{"compound": "Zr6CSb", "space_group": "R-3, no. 148", "method": "HISS", "volume [Å³ per atom]": 20.8}